{"formula": "Sc2Pd2Pb", "sg": "P4/mbm, #127", "case": "biaxially strained by +3% in the (110) plane, cell otherwise fixed", "xc": "r2SCAN+SOC", "calculated Eg [eV]": 0.00}
{"formula": "LaIrCoO6", "sg": "P312, #149", "case": "at 2 GPa", "xc": "PBEsol", "a-axis lattice constant [Å]": 5.032, "lattice parameter c [Å]": 5.078, "mass density [g/cm3]": 7.249, "mean nearest-neighbor separation [Å]": 1.930, "shortest center-to-vertex distance in the Ir coordination polyhedron [Å]": 1.940, "longest Ir–neighbour distance in the first coordination sphere [Å]": 1.940}